[rev-vdW-DF2] Ru(PF3)5 adsorbed on Ru(0001) precovered with 2.5 I per nm², 1.59 nm² cell (remark: the layer has a lower arrangement that the search missed; the search may have missed a lower arrangement of the layer): longest Ru-P bond length within the adsorbate = 2.26 Å, longest F-P bond length within the adsorbate = 1.59 Å